First-principles data

We ran DFT-PBEsol on Y4In2O in P21/m (-1% biaxial strain in the (001) plane) and found that its volume per atom is 25.1 Å³ per atom.

We ran DFT (LDA) on ordered In₀.₅Ga₀.₅Se in P4₂/m, #84 and found that its ΔE_f is -0.27 eV/atom.

We ran DFT-r2SCAN on the titanium chromium carbide Ti₂Cr₂C₃ in R3̄m, #166 (remark: doubtful: a missing or small moment may come from starting with too little spin, or none) and found that its density ρ is 5.471 g/cm^3, its mean nearest-neighbour distance is 2.044 Å, its cell length a is 2.957 Å, its lattice parameter c is 28.34 Å and its average distance from the Cr site to its 6 nearest neighbors is 2.060 Å.

We ran r2SCAN-L on the titanium tungsten oxide TiWO₄ in C2/m, #12 (remark: doubtful: it includes the strain energy of another functional's geometry) and found that its ΔE_f is -2.48 eV/atom.

When the mercury arsenide HgAs₂ in Pna2₁, #33 (on the lattice of ZnAs2) is calculated with DFT-PBEsol, the conduction-band effective mass is 0.11 m₀.

We ran DFT-PBEsol on Rh2Co in C2/m (+0.75% uniaxial strain along [010]) and found that its cell length a is 9.557 Å, its lattice constant b is 2.671 Å, its lattice parameter c is 6.176 Å, its density ρ is 11.52 g/cm^3, its mean nearest-neighbour distance is 2.553 Å and its shortest bond length from Rh to its first coordination sphere is 2.543 Å.

We ran DFT-PBEsol on the Ta-Cu compound Ta₃Cu₅ in P4/mmm, #123 and found that its density of electronic states g(E) within roughly 0.2 eV on either side of the Fermi level is 0.794 states/eV per atom.

When Al4SnSiTe2 in I-4 is calculated with DFT-PBEsol, the volume per atom is 28.1 Å³ per atom.